Computed values

crystal  space group  case  method  remark  result
Mg₄PdZn  C2/m  -  PET-OMat-S (machine-learned potential)  without LO-TO splitting  highest optical phonon frequency at Γ 281 1/cm
NiHfO₃  R3̄  neutral point defect V_Hf, 40-atom supercell, elemental reference states  DFT-r2SCAN  doubtful: it includes the strain energy of another functional's geometry  energy of formation 12.42 eV